Simulation summary

[r²SCAN+rVV10] C3H7N2NaO5 (No. 19): number of electrons in occupied 1s states per H atom = 0.6, occupied H 1s band center relative to the valence band maximum = -5.59 eV
[r2SCAN] Al1 Ga2 In1 S6 (No. 15): number of electrons in occupied 3p states per Al atom = 1.7, number of electrons in occupied 3p states per S atom = 4.6, occupied S 3p band center relative to the valence band maximum = -2.64 eV